Calculated properties

Formula, Space group, Case, Method, Remark, Result
rubidium barium osmium oxide Rb2BaOsO6, "R-3, no. 148", -, DFT-r2SCAN, -, field gradient Vzz (Os) 0.039 ×10²¹ V/m²; field gradient's asymmetry (Os) 0.00; quadrupole coupling size (Os) 0.815 MHz; highest NQR line (Os) 0.407 MHz
lanthanum tantalum oxide LaTa3O9, "Pnma, no. 62", at 300 K, DFT-r2SCAN, -, frequency below which heat is carried in 100 nm grains (50%) 89 cm-1; frequency below which heat is carried in 100 nm grains (90%) 384 cm-1
Ba2GeP2, "P21/c, no. 14", -, r2SCAN + spin-orbit coupling, "The undoped crystal's own electrons and holes change the coefficient by 10 μV/K or more up to 10¹⁸ per cm³ at 600 K and up to 10¹⁹ at 900 K, and the second set's often at heavier doping and lower temperature too. Those values, of which some even have their sign reversed, hang on the gap, and on giving electrons and holes the same relaxation time. r2SCAN usually makes a gap too narrow. HSE06 gives these bands a gap of 0.94 eV", "undoped conductivity over relaxation time (third, 300 K) 3.5e-06 ×10¹⁸ per Ω m s"
gallium selenide Ga7Se10, "R32, no. 155", -, r2SCAN + spin-orbit coupling, "The holes are so heavy that they may hop rather than move in bands, which the calculation assumes", undoped conductivity over relaxation time (900 K) 2.8e-05 ×10¹⁸ per Ω m s
LiNbCl6, R-3, "Mo on Nb's site, in the growth that favours it most", r2SCAN+rVV10 with HSE06 band edges, "The perfect crystal gains by a distortion that a defect or a carrier set off in another calculation, so it is probably unstable at 0 K, and these numbers are for the undistorted form", formation energy with Fermi level at valence band top (charge +1) -0.61 eV; formation energy with Fermi level at valence band top (charge 0) 0.99 eV; formation energy with Fermi level at valence band top (charge -1) 3.28 eV; formation energy with Fermi level at valence band top (charge -2) 6.41 eV
indium aluminum nitride In2AlN3, "Cmc21, no. 36", "iron substituting for indium, in equilibrium with the phases into which the crystal would decompose", r2SCAN with HSE06 band edges, -, formation energy with Fermi level at valence band top (charge +3) -0.24 eV; formation energy with Fermi level at valence band top (charge +2) -0.13 eV; formation energy with Fermi level at valence band top (charge +1) 0.15 eV
rhodium uranium oxide Rh2UO6, "P42/mnm, no. 136", -, GW (G0W0 from r2SCAN), -, theoretical least direct gap 1.47 eV; quasiparticle weight at valence top 0.70; quasiparticle weight at conduction bottom 0.63; theoretical band gap with spin-orbit coupling 1.25 eV; theoretical least direct gap with spin-orbit coupling 1.32 eV
intermetallic Rh6IrZn, "C2/m, no. 12", -, DFT-r2SCAN, -, field gradient Vzz (Ir) 4.00 ×10²¹ V/m²; field gradient's asymmetry (Ir) 0.63; quadrupole coupling size (Ir) 78.8 MHz; highest NQR line (Ir) 42.0 MHz
iridium tin germanide IrSn3Ge, "C2/m, no. 12", -, DFT-r2SCAN, -, field gradient Vzz (Ir) -7.27 ×10²¹ V/m²; field gradient's asymmetry (Ir) 0.29; quadrupole coupling size (Ir) 143 MHz; highest NQR line (Ir) 72.7 MHz
AgCuZnSiTe4, "I-4, no. 82", chromium substituting for zinc, DFT-HSE06, -, transition level above valence band (0/-1) 0.69 eV; transition level below conduction band (0/-1) 0.29 eV
Ba4GeSiS8, "Pmc21, no. 26", -, r2SCAN+rVV10 and r2SCAN, -, electron polaron mass 2.0 m_e
intermetallic NiPdPt2, "P4/mmm, no. 123", -, DFT-r2SCAN, -, quadrupole coupling size (Pd) 1.41 MHz; highest NQR line (Pd) 0.423 MHz; field gradient Vzz (Pt) 1.81 ×10²¹ V/m²; field gradient's asymmetry (Pt) 0.00
lithium uranium neptunium selenide LiUNpSe4, "Imma, no. 74", -, r2SCAN+rVV10, -, field gradient Vzz (Li) -0.01 ×10²¹ V/m²
Li4WO5, P-1, "S on O's site, site 2i at 0.17 0.81 0.57, in the growth that favours it most", r2SCAN with HSE06 band edges, further charges may be stable, formation energy with Fermi level at valence band top (charge +1) 0.12 eV
intermetallic Pd2PtZn3, "P4/mmm, no. 123", -, DFT-r2SCAN, -, field gradient Vzz (Pt) 14.5 ×10²¹ V/m²; field gradient's asymmetry (Pt) 0.00
Mo4Mn, I4/m, -, DFT-r2SCAN, -, Curie Weiss temperature 132 K